Within r2SCAN, BaPbHfNbO6 in P4/nmm is found to have a crystal density of 8.512 g/cm³, a mean distance to the closest neighbouring atom of 2.206 Å, a cell length a of 5.812 Å and a c-axis lattice parameter of 8.222 Å.
CmS2 in Fm-3m was studied in PBEsol, where its crystal density equals 7.834 g/cm³, its mean distance to the closest neighbouring atom equals 2.777 Å, its cell length a equals 6.414 Å and its average S-site bond length (4 nearest neighbors) equals 2.777 Å.
Pb3HgS2Se2 in R3m was studied in r2SCAN, where its crystal density equals 6.331 g/cm³, its mean distance to the closest neighbouring atom equals 2.748 Å, its cell length a equals 4.210 Å, its c-axis lattice parameter equals 53.54 Å and its average Pb-site bond length (4 nearest neighbors) equals 2.960 Å.
Experimentally, CeGaO3 (Pm-3m) has a = 3.87 Å (cubic perovskite, 298 K). Experimentally, CeGaO3 (perovskite) has a density of 7.333 g/cm³ (from unit-cell volume). Within PBEsol, CeGaO3 in Pm-3m is found to have a crystal density of 7.533 g/cm³, a mean distance to the closest neighbouring atom of 2.082 Å, a cell length a of 3.845 Å and an average Ce-site bond length (12 nearest neighbors) of 2.719 Å.
Within r2SCAN, Pt2NiCuAl6 in Amm2 is found to have a crystal density of 8.058 g/cm³, a mean distance to the closest neighbouring atom of 2.559 Å, a cell length a of 4.486 Å, a unit-cell parameter b of 4.496 Å, a c-axis lattice parameter of 13.78 Å and an average Pt-site bond length (14 nearest neighbors) of 2.813 Å.
GaTaO4 in P1 was studied in PBEsol, where its crystal density equals 6.886 g/cm³, its mean distance to the closest neighbouring atom equals 1.852 Å, its cell length a equals 6.578 Å, its unit-cell parameter b equals 7.269 Å, its c-axis lattice parameter equals 7.802 Å and its Ta-site bond distance averaged over the first neighbor shell equals 1.989 Å.
Within r2SCAN, Zr2Co2Ag in P4/mbm is found to have a crystal density of 8.385 g/cm³, a mean distance to the closest neighbouring atom of 2.637 Å, a cell length a of 7.179 Å, a c-axis lattice parameter of 3.137 Å and an average Zr-site bond length (6 nearest neighbors) of 2.634 Å.
RbKMg2BiSb in Pmm2 was studied in PBEsol, where its crystal density equals 4.196 g/cm³ and its mean distance to the closest neighbouring atom equals 3.181 Å.